Within r2SCAN-D4//ωB97X-D3(BJ), the gas-phase ligand-exchange reaction YCl3 + SiH3N(CH3)2 → Y(N(CH3)2)Cl2 + SiH3Cl (remark: not checked against measurements) is found to have a 298 K reaction enthalpy of 63.3 kJ/mol.
Within HSE06 on r2SCAN+rVV10 geometries, NaCl-type AlN with 4.17% B and 4.17% Gd substitution on the cation sublattice (stress-free, Al44B2Gd2N48 SQS supercell, one configuration) (remark: the same calculation in r2SCAN+rVV10 missed its lab check) is found to have a total energy relative to the wurtzite structure of 369.2 meV per formula unit.
The band of the Si-O stretch of OH bonded to Si (mixed with the bend of OH bonded to Si; motion of the slab's own bonds; one mode per cell) at the reacting site after the step O-MoOCl3* + H2S → O-MoOCl2(SH)* + HCl (earlier: MoOCl4 binds at O-H and loses Cl as HCl) on α-cristobalite SiO2(101) with 4.9 single silanols per nm² (1.6 nm² cell) was studied in GGA-PBEsol (remark: not checked against measurements; the product may have lower forms; rough, from few k-points), where its infrared intensity per cell, sum of the two in-plane polarizations equals 16 km/mol.
Within RPBE, In2O3 in Ia-3 (cubic bixbyite (Ia-3) phase) is found to have a lattice parameter along the a axis of 10.379 Å. When In2O3 (Ia-3) is measured, a = 10.118 Å (bulk).